{"formula": "HfTiC2", "sg": "P4/mmm", "xc": "PBEsol", "bulk modulus [GPa]": 256}
{"formula": "monoclinic SnPtS2Se2", "sg": "P2/m", "case": "2D form, number of layers: 2", "xc": "PBE+D3(BJ)", "calculated smallest direct gap [eV]": 1.099}
{"formula": "Heusler MnAu2Al", "xc": "PBE", "density of states within about 0.2 eV of the Fermi level [states/eV per atom]": 0.405, "mean Fermi velocity [10⁵ m/s]": 8.015, "spin polarisation near the Fermi level [%]": -27.00, "largest spin moment on one atom [μB]": 3.691}
{"formula": "trigonal Ge2Sn", "sg": "P-3m1", "xc": "PET-OMAD-S (machine-learned potential)", "energy of formation [eV/atom]": 0.04}